Formula & Space group & Case & Method & Result & lab value \\
\hline
Al3Cu2 & P-3m1, #164 & Ge replacing Al (11-fold site), +1.6% biaxial strain in the (0001) plane, 1/27 doping & DFT-PBE & lattice parameter a 4.209 Å; unit-cell parameter c 5.024 Å; ⟨dNN⟩ (dopant site, 11-fold coordination) 2.800 Å; relative change in volume per atom 0.425 % & - \\
ordered Ga0.8Al0.2P0.6As0.4 & Imm2, #44 & Ge replacing Ga (next to 1 As and 3 P), 12.5% Ge substitution & DFT-PBE & lattice parameter a 3.999 Å; lattice parameter b 19.91 Å; unit-cell parameter c 5.593 Å; ⟨dNN⟩ (dopant site, 4-fold coordination) 2.469 Å; relative change in volume per atom 1.354 % & - \\
ordered In0.25Ga0.25Sc0.5N & P3m1, #156 & C replacing N (next to 3 In and 1 Sc), 1-in-16 replacement & DFT-r2SCAN & lattice parameter a 3.457 Å; unit-cell parameter c 10.84 Å; ⟨dNN⟩ (dopant site, 4-fold coordination) 2.177 Å; relative change in volume per atom 0.744 % & - \\
ordered Cd0.2Zn0.8S0.8Se0.2 & Imm2, #44 & - & DFT-PBE & lattice parameter a 3.935 Å; lattice parameter b 3.952 Å; unit-cell parameter c 28.18 Å & - \\
ordered In0.2Ga0.8P & Imm2, #44 & - & DFT-PBE & lattice parameter a 3.952 Å; lattice parameter b 19.79 Å; unit-cell parameter c 5.595 Å; theoretical density 4.163 g/cm³; average nearest-neighbor distance ⟨dNN⟩ 2.399 Å; shortest interatomic distance 2.382 Å & - \\
BiSrTe2F & - & 2D sheet & DFT-PBEsol & lattice parameter a 4.287 Å & - \\
InAu2Lu & Fm-3m, #225 & Cd replacing In, 1-in-8 replacement & DFT-PBE & lattice parameter a 6.930 Å; ⟨dNN⟩ (dopant site, 8-fold coordination) 2.991 Å; relative change in volume per atom -0.136 % & - \\
ordered InP0.75As0.125Sb0.125 & Cm, #8 & - & DFT-PBE & lattice parameter a 28.16 Å; lattice parameter b 4.291 Å; unit-cell parameter c 7.439 Å; theoretical density 4.827 g/cm³; average nearest-neighbor distance ⟨dNN⟩ 2.600 Å; β angle of the conventional unit cell 95.08 degrees & - \\
ZrHf2S6 & P-3m1, #164 & - & PBE+D3(BJ) & lattice parameter a 3.614 Å; unit-cell parameter c 17.21 Å & - \\
CuPt-ordered Ga0.5Al0.5As & - & - & DFT-PBE & lattice parameter a 4.059 Å; unit-cell parameter c 19.88 Å & - \\
ordered ZnSe0.5Te0.5 & P3m1, #156 & - & DFT-PBEsol & lattice parameter a 4.134 Å; unit-cell parameter c 6.789 Å & - \\
ZnTe & F-43m & Sb substituting for Te, 1 in 16 & DFT-PBEsol & lattice parameter a 6.064 Å; ⟨dNN⟩ (dopant site, 4-fold coordination) 2.564 Å; relative change in volume per atom -0.291 % & - \\
CuYAs2 & P4/nmm, #129 & Sn replacing As (8-fold site), 1-in-16 replacement & DFT-PBEsol & lattice parameter a 3.881 Å; unit-cell parameter c 9.745 Å; ⟨dNN⟩ (dopant site, 8-fold coordination) 2.940 Å; relative change in volume per atom 1.274 % & - \\
NiSi & Pmmn, #59 & Zn replacing Ni, doped with 12.5% zinc and biaxially strained by +0.75% in the (001) plane & DFT-PBE & lattice parameter a 3.055 Å; lattice parameter b 3.296 Å; unit-cell parameter c 4.762 Å; ⟨dNN⟩ (dopant site, 10-fold coordination) 2.555 Å; relative change in volume per atom 1.326 % & - \\
rhombohedral TaBiBa2O6 & - & Si replacing Bi, 1-in-4 replacement & DFT-PBE & lattice parameter a 6.119 Å; unit-cell parameter c 15.02 Å; ⟨dNN⟩ (dopant site, 6-fold coordination) 2.355 Å; relative change in volume per atom -0.081 % & - \\
zircon-type ScPO4 & I41/amd & - & DFT-PBEsol & lattice parameter a 6.587 Å; unit-cell parameter c 5.779 Å; theoretical density 3.706 g/cm³; average nearest-neighbor distance ⟨dNN⟩ 1.647 Å; shortest interatomic distance 1.546 Å & a = 6.574, c = 5.791 Å (zircon), density = 3.7 g/cm³ (tetragonal) \\
Cd4SeTe3 & R3m & Sb substituting for Se, 1 in 4 & DFT-r2SCAN & lattice parameter a 4.585 Å; unit-cell parameter c 44.75 Å; ⟨dNN⟩ (dopant site, 4-fold coordination) 2.778 Å; relative change in volume per atom 1.000 % & - \\
ordered Sn0.125Si0.375Ge0.5 & C2, #5 & Sb replacing Si (site 3 of 3), 1-in-12 replacement & DFT-PBEsol & lattice parameter a 8.168 Å; lattice parameter b 22.61 Å; unit-cell parameter c 5.750 Å; ⟨dNN⟩ (dopant site, 4-fold coordination) 2.639 Å; relative change in volume per atom 2.407 % & - \\
AgMn3N & C222, #21 & Mg replacing Mn (site 2 of 2), 1-in-18 replacement & DFT-PBEsol & lattice parameter a 5.491 Å; lattice parameter b 5.490 Å; unit-cell parameter c 3.877 Å; ⟨dNN⟩ (dopant site, 2-fold coordination) 2.014 Å; relative change in volume per atom 1.247 % & - \\
HfTiSn2S8 & C2/m & - & DFT-PBEsol & lattice parameter a 12.32 Å; lattice parameter b 7.293 Å; unit-cell parameter c 7.032 Å; β angle of the conventional unit cell 123.3 degrees & - \\
ordered Sc0.8In0.2N & Immm, #71 & - & DFT-PBE & lattice parameter a 3.222 Å; lattice parameter b 4.546 Å; unit-cell parameter c 16.04 Å; theoretical density 5.154 g/cm³; average nearest-neighbor distance ⟨dNN⟩ 2.239 Å; shortest interatomic distance 2.213 Å & - \\
ordered W0.5Mo0.5S1.25Se0.75 & Cm, #8 & - & r2SCAN+D3(BJ) & lattice parameter a 12.74 Å; lattice parameter b 3.221 Å; unit-cell parameter c 11.15 Å; theoretical density 7.013 g/cm³; average nearest-neighbor distance ⟨dNN⟩ 2.430 Å; β angle of the conventional unit cell 98.30 degrees & - \\
Al4CuPt & R-3m, #166 & Si replacing Al (10-fold site), 1-in-16 replacement & DFT-PBEsol & lattice parameter a 4.097 Å; unit-cell parameter c 20.14 Å; ⟨dNN⟩ (dopant site, 10-fold coordination) 2.716 Å; relative change in volume per atom -0.757 % & - \\
Al2IrFe & Fm-3m, #225 & - & DFT-PBEsol & lattice parameter a 5.846 Å; theoretical density 10.04 g/cm³; average nearest-neighbor distance ⟨dNN⟩ 2.531 Å; shortest interatomic distance 2.531 Å & - \\
AlCuK4F8 & C2/m, #12 & O replacing F (site 5 of 5), 6.25% O substitution & DFT-PBEsol & lattice parameter a 13.33 Å; lattice parameter b 3.960 Å; unit-cell parameter c 8.330 Å; ⟨dNN⟩ (dopant site, 2-fold coordination) 1.773 Å; relative change in volume per atom -3.453 % & - \\
CdZnGa4O8 & F-43m & Ni substituting for Ga, 1 in 8 & DFT-PBEsol & lattice parameter a 8.480 Å; ⟨dNN⟩ (dopant site, 6-fold coordination) 1.974 Å; relative change in volume per atom -0.802 % & - \\
InTe & - & Sn substituting for In in a sheet, 1 in 18 & DFT-PBEsol & lattice parameter a 4.301 Å; thickness between the outermost atoms 5.615 Å; ⟨dNN⟩ (dopant site, 4-fold coordination) 2.908 Å; relative change in area per atom 0.542 % & - \\
Sn4S5Se3 & Pm & - & PBE+D3(BJ) & lattice parameter a 6.456 Å; lattice parameter b 3.735 Å; unit-cell parameter c 11.84 Å & - \\
Mo4SSe4Te3 & P3m1 & In substituting for Mo (site 1 of 4), 1 in 12 & rev-vdW-DF2 & lattice parameter a 3.390 Å; unit-cell parameter c 26.74 Å; ⟨dNN⟩ (dopant site, 6-fold coordination) 2.856 Å; relative change in volume per atom 1.834 % & - \\
anti-Ruddlesden–Popper Ca4As2O & I4/mmm & Sn substituting for As, 25% Sn & DFT-r2SCAN & lattice parameter a 4.574 Å; unit-cell parameter c 15.94 Å; ⟨dNN⟩ (dopant site, 9-fold coordination) 3.260 Å; relative change in volume per atom 4.690 % & - \\
AlGa3N3As & P3m1, #156 & - & DFT-PBEsol & lattice parameter a 3.329 Å; unit-cell parameter c 22.66 Å & - \\
ordered MoS1.5Se0.5 & Pmn21, #31 & - & PBE+D3(BJ) & lattice parameter a 3.179 Å; lattice parameter b 12.29 Å; unit-cell parameter c 5.501 Å & - \\